Calculated properties

## monoclinic HfO2, Ta at the Hf position neighboring Zr at the Hf position (TaHf–ZrHf), charge -1, spin 1, about C1 symmetry, nucleus: Ta with 7 O at 2.10 to 2.26 Å, part of the defect and with the most spin
PBEsol on HSE06 geometries results
remark: transition-metal guests' couplings missed their lab check; the orbital term is left out, and may be large; the isotropic part lacks core polarization
anisotropic hf constant b(¹⁸¹Ta) (defined by A∥ = a + 2b): -17.1 MHz